Computed values

We ran QSGW with the vertex on ZnGa₂GeP₄ (space group I-4) and found that its band gap by QSGW with the vertex is 1.88 eV and its least direct gap by QSGW with the vertex is 2.08 eV.